DFT results

With detailed balance with unit sticking on rev-vdW-DF2, we obtain for CH2CO adsorbed on Ru(10-15) (remark: this method missed its lab check on binding energies) a desorption rate constant at 200 °C, log10(k/s⁻¹) of -6.6, a desorption rate constant at 300 °C, log10(k/s⁻¹) of -2.3 and a desorption rate constant at 400 °C, log10(k/s⁻¹) of 0.7.